DFT results

compound, space group, system, method, remark, result
orthorhombic perovskite ZrPbO3, Pbam, "Pb-site Er, Wyckoff position 4h, coordinated by 8 O at 2.73 Å on average", r²SCAN with HSE06 band edges, this method missed its lab check, lowest stable net charge -1 e
HfO2, Pca21, "Y on Hf's site, charge +1, spin 1, about C1 symmetry, nucleus: O with 3 Hf at 2.06 to 2.30 Å and 1 O at 2.32 Å, 2.81 Å from the atom with the most spin", PBEsol on HSE06 geometries, "a lower, rearranged state exists; the defect's images may have set the spin's place; the electron may be partly the host's own", isotropic hyperfine interaction with the oxygen-17 nucleus -13.2 MHz; uniaxial hyperfine constant b of the oxygen-17 nucleus (A∥ = a + 2b) -25.9 MHz; oxygen-17 quadrupole coupling constant (QCC) -5.09 MHz; local spin population from Voronoi analysis 0.341 electrons
bare Co(0001) surface, -, "surface Co atom (bonded to 9 Co, and to Hf of the adsorbate; 0.2 Å below the adsorbate-free surface's top heavy atom) beside intact adsorbed HfBr4, adsorption density 1.19 nm⁻²", r²SCAN on r²SCAN+rVV10 geometries, -, "ground-state Bader charge of Co -0.46 e; Q_Bader of Co (final state, incl. core-hole charge) -0.48 e; ground-state spin moment on the cobalt atom 1.32 μ_B; local spin moment of Co in the presence of the core hole 0.20 μ_B"
amorphous indium zinc oxide with an atomic In:Zn ratio of 2:1, -, "In atom (bonded to 6 O; 3.73 Å from the defect) at an O vacancy holding one H (charge -1; as H on metal; the missing O was bonded to 3 In and 1 Zn; nearest metals In at 1.9 Å, In at 2.1 Å, In at 2.6 Å, Zn at 2.7 Å and In at 2.9 Å)", r2SCAN, "not checked against measurements; a learned potential made the glass; it may ionize in a larger cell; metals trap two of the electrons, and in HSE06 such forms are almost never as stable as charge +1; without the cell's charged background, about 0.2 eV higher per unit of positive charge; with the core hole its sign may differ", "In 1s binding energy shift without final-state effects, relative to the In average in the defect-free film -0.19 eV; initial-state chemical shift of the In 1s XPS binding energy from the same atom's defect-free value 0.06 eV"